| crystal | space group | case | functional | remark | result | lab value |
|---|---|---|---|---|---|---|
| Co2Ni2InSb | P-6m2 | neutral In vacancy, 36-atom cell | r2SCAN | not the ground state | DOS within ~0.4 eV of EF 0.679 states/eV per atom; DOS spin polarization near EF -43.92 %; largest on-site spin moment 1.666 Bohr magnetons | - |
| Ti₁₀AuSb₅ | C2, #5 | - | r2SCAN | - | DOS within ~0.4 eV of EF 0.840 states/eV per atom | - |
| CaSiO₃-walstromite | - | Na-on-Ca substitution (NaCa) (site 3 of 3), on 1 of 6 sublattice sites | PBEsol | - | total magnetic moment per cell 1 Bohr magnetons; largest on-site spin moment 0.210 Bohr magnetons | - |
| pseudobrookite-type Al₂TiO₅ | - | Sb-on-Ti substitution (SbTi), on 1 of 6 sublattice sites | PBEsol | - | substitution energy 6.84 eV | - |
| Pb5S4Te | Immm | (010) surface, 12.1 Å film | r2SCAN | - | avg. NN distance rNN 2.762 Å; separation of the film's two opposite outermost atomic planes 10.68 Å; closest atom–atom distance 2.685 Å | - |
| BaMg₂MnSe₄ | P2₁/m, #11 | neutral Ba vacancy defect (VBa), 32-atom simulation cell | HSE06 | doubtful: the moment doesn't fit the electron count, so bands are partly filled on this k-mesh | theoretical max. energy gap near EF 2.003 eV; theoretical energy of the lowest unoccupied state relative to the highest occupied state 0.000 eV; total magnetic moment per cell 1.5 Bohr magnetons; largest on-site spin moment 4.327 Bohr magnetons | - |
| Ba₂IrPt₃Ge₄ | P4̄m2, #115 | Cs-on-Ba substitution (CsBa), on 1 of 8 sublattice sites | HSE06 | doubtful: the cells may differ in a second way, such as a distortion that only some of them made, so their differences needn't come from the stated change | DOS within ~0.4 eV of EF 0.415 states/eV per atom | - |
| β-PtO₂(110) slab | Pnnm, #58 | t_film = 9.5 Å | r2SCAN | - | vacuum work function 7.01 eV | - |
| MnCo₈(001) slab | I4/mmm, #139 | t_film = 3.5 Å | PBEsol | doubtful | DOS within ~0.2 eV of EF 1.132 states/eV per atom | - |
| Ca₂IrInN | P4/mmm, #123 | O-on-N substitution (ON), on 1 of 6 sublattice sites | r2SCAN | - | a-axis length 5.089 Å; cell length c 3.835 Å; average nearest-neighbor distance at the 2-coordinate dopant site 2.076 Å; per-atom volume change ΔV/V0 -0.201 % | - |
| Zr₂TaMoC₄ | R3m, #160 | - | HISS | - | theoretical energy gap 0.00 eV | - |
| Ti₄TaRu(010) slab | C2/m, #12 | t_film = 8.9 Å | vdW-DF3-opt1 | doubtful: it includes the strain energy of another functional's geometry | surface formation energy 2.25 J/m^2 | - |
| BaAl₂Ti₂O₈ | P3̄, #147 | neutral Ti vacancy defect (VTi), 26-atom simulation cell | r2SCAN+D3(BJ) | - | total magnetic moment per cell 4 Bohr magnetons; largest on-site spin moment 0.860 Bohr magnetons | - |
| La₃Pt₄ | R3̄, #148 | Co-on-Pt substitution (CoPt) (site 2 of 3), on 1 of 16 sublattice sites | HISS | - | DOS within ~0.4 eV of EF 0.374 states/eV per atom | - |
| Co2PdNi2 | R-3m | (10-11) surface, 8.8 Å film | r2SCAN+rVV10 | - | vacuum work function 4.64 eV | - |
| Sc₅Sn₂Sb | I4/mcm, #140 | neutral H in an interstitial position (Hᵢ), 32 atoms per supercell, pure elements as reference | PET-OMat-S (machine-learned potential) | - | E_form -1.00 eV | - |
| LaCo₂As₂(101) slab | I4/mmm, #139 | t_film = 7.5 Å | WC | doubtful: it includes the strain energy of another functional's geometry | surface formation energy 1.26 J/m^2 | - |
| NiO2 | - | F substituting for O in a sheet, 1 in 24 | r2SCAN | - | a-axis length 2.782 Å; vertical height h between the lowest and highest atoms 2.059 Å; average nearest-neighbor distance at the 3-coordinate dopant site 1.975 Å; areal strain based on area per atom 0.630 % | - |
| 2H-CuAlO2 | P63/mmc | Mn substituting for Cu, 1 in 8 | PBEsol+SOC | - | total magnetic moment per cell 4 Bohr magnetons; largest on-site spin moment 3.682 Bohr magnetons; largest absolute orbital contribution to an atom's magnetic moment 0.037 Bohr magnetons | - |
| NdAl3B4O12 | R32 | neutral B vacancy (site 1 of 2), 40-atom cell | TASK | doubtful | theoretical max. energy gap near EF 0.562 eV; theoretical energy of the lowest unoccupied state relative to the highest occupied state 0.000 eV | - |
| MnFeCoNi(100) slab | I4̄m2, #119 | t_film = 5.2 Å | PBEsol | - | surface formation energy 2.94 J/m^2 | - |
| Y₂CN₂O₂(112̄0) slab | P3̄m1, #164 | t_film = 5.5 Å | HSE12 | doubtful: it includes the strain energy of another functional's geometry | surface formation energy 1.09 J/m^2 | - |
| Cs₂OsO₂Cl₄(100) slab | I4/mmm, #139 | t_film = 7.2 Å | r2SCAN | - | surface formation energy 0.10 J/m^2 | - |
| W₂MoVS₈ | Imm2, #44 | neutral S vacancy defect (Va(S)) (site 2 of 4), 24-atom simulation cell | r2SCAN | - | DOS within ~0.4 eV of EF 0.207 states/eV per atom | - |
| Y₃Ir₂In₄ | P6̄, #174 | - | HSE06 | - | bulk modulus 93 GPa | - |
| beta-As₂Te₃ | - | Be-on-Te substitution (BeTe) (6-fold site), on 1 of 21 sublattice sites | r2SCAN+D3(BJ) | - | substitution energy 2.47 eV | - |
| Sc₃Pt₂Al(100) slab | Immm, #71 | t_film = 7.1 Å | PBEsol | - | surface formation energy 1.52 J/m^2 | - |
| anticotunnite Li₂O(001) slab | - | t_film = 5.8 Å | WC | - | ionization potential 3.60 eV | - |
| LaRhSi₂ | P2₁/m, #11 | - | HSEsol | - | DOS within ~0.4 eV of EF 0.448 states/eV per atom | - |
| Ta₈CdRh₂₃ | P4/mmm, #123 | - | HSE06 | - | DOS within ~0.4 eV of EF 0.404 states/eV per atom | - |
| In₂Ga₂P₃As(112̄0) slab | P3m1, #156 | t_film = 4.0 Å | PBEsol | - | E_vac − E_CBM 3.78 eV | - |
| MgGeO₃ | P2₁/m, #11 | - | HSE06+D3 | - | a-axis length 5.523 Å; cell parameter along the b axis 2.974 Å; cell length c 7.459 Å; crystallographic density Dx 3.966 g/cm^3; avg. NN distance rNN 1.785 Å; angle β between the conventional lattice vectors a and c 97.87 ° | MgGeO3 (ilmenite, R-3): density = 4.97 g/cm³ |